We ran rev-vdW-DF2//r²SCAN+rVV10 on the etch reaction AlF3(s) + 3 H2O(g) → Al(OH)3(g) + 3 HF(g) of AlF$_3$ bulk phase (space group R-3c) (remark: only r2SCAN+rVV10 has a lab check's verdict) and found that its overall reaction energy per atom removed is 4.24 eV.